First-principles data

Q: What does detailed balance with unit sticking on rev-vdW-DF2 give for Al(C2H5)2(acac) adsorbed on Al/Cu-terminated θ-CuAl2(101) (acac: acetylacetonate) (remark: this method missed its lab check on binding energies)?
A: The log10 of the desorption rate constant in s⁻¹ (200 °C) is 7.5, the log10 of the desorption rate constant in s⁻¹ (300 °C) is 9.7 and the log10 of the desorption rate constant in s⁻¹ (400 °C) is 11.3.

Task: estimate the detailed balance with unit sticking on optB88-vdW//rev-vdW-DF2 result for HN(CH₃)₂ adsorbed on the (101̄1) facet of Ni₂Al₃ with Al as the terminating layer (remark: the same calculation in rev-vdW-DF2 missed its lab check on binding energies).
Answer: log10 of the desorption rate constant in s⁻¹ (200 °C) 3.4, log10 of the desorption rate constant in s⁻¹ (300 °C) 5.7 and log10 of the desorption rate constant in s⁻¹ (400 °C) 7.3

Task: estimate the detailed balance with unit sticking on optB88-vdW//rev-vdW-DF2 result for Al(CH₃)₃ adsorbed on the (100) facet of NiAl with Al as the terminating layer (remark: the same calculation in rev-vdW-DF2 missed its lab check on binding energies; some starts fell apart, so it may be short-lived).
Answer: log10 of the desorption rate constant in s⁻¹ (200 °C) 3.7, log10 of the desorption rate constant in s⁻¹ (300 °C) 6.2 and log10 of the desorption rate constant in s⁻¹ (400 °C) 8.0

Task: estimate the detailed balance with unit sticking on r2SCAN+rVV10//rev-vdW-DF2 result for cyclo[C(CH3)(SiCl3)CHCHCHCH] adsorbed on Si-terminated HfSi(210) (axes b < c < a) (remark: the same calculation in rev-vdW-DF2 missed its lab check on binding energies).
Answer: log10 of the desorption rate constant in s⁻¹ (200 °C) 5.6, log10 of the desorption rate constant in s⁻¹ (300 °C) 7.9 and log10 of the desorption rate constant in s⁻¹ (400 °C) 9.5

Q: What does detailed balance with unit sticking on r2SCAN+rVV10//rev-vdW-DF2 give for CH₃C(CH₂)CH₃ on the mixed aluminum/ruthenium-terminated RuAl (110) surface (remark: the same calculation in rev-vdW-DF2 missed its lab check on binding energies; the slab's lower magnetic state isn't used)?
A: The log10 of the desorption rate constant in s⁻¹ (200 °C) is 2.3, the log10 of the desorption rate constant in s⁻¹ (300 °C) is 4.9 and the log10 of the desorption rate constant in s⁻¹ (400 °C) is 6.8.

Task: estimate the detailed balance with unit sticking on RPBE//rev-vdW-DF2 result for Al(CH3CH(CH2)CH3)Cl2 adsorbed on Al/Cu-terminated η2-CuAl(001) (axes b < c < a) (remark: the same calculation in rev-vdW-DF2 missed its lab check on binding energies).
Answer: log10 of the desorption rate constant in s⁻¹ (200 °C) 6.8, log10 of the desorption rate constant in s⁻¹ (300 °C) 8.7 and log10 of the desorption rate constant in s⁻¹ (400 °C) 10.0

Task: estimate the detailed balance with unit sticking on rev-vdW-DF2 result for adsorbed Al(CH₃)₂Br on the Al-terminated ZrAl₃(110) slab in the D0₂₃ structure (remark: this method missed its lab check on binding energies; some starts fell apart, so it may be short-lived).
Answer: log10 of the desorption rate constant in s⁻¹ (200 °C) 2.3, log10 of the desorption rate constant in s⁻¹ (300 °C) 5.0 and log10 of the desorption rate constant in s⁻¹ (400 °C) 6.8

Task: estimate the detailed balance with unit sticking on optB88-vdW//rev-vdW-DF2 result for CH₃CH₂CH₃ on the mixed silicon/titanium-terminated Ti₅Si₃ (0001) surface (remark: the same calculation in rev-vdW-DF2 missed its lab check on binding energies; the program warned about an electronic state).
Answer: log10 of the desorption rate constant in s⁻¹ (200 °C) 11.4, log10 of the desorption rate constant in s⁻¹ (300 °C) 12.2 and log10 of the desorption rate constant in s⁻¹ (400 °C) 12.7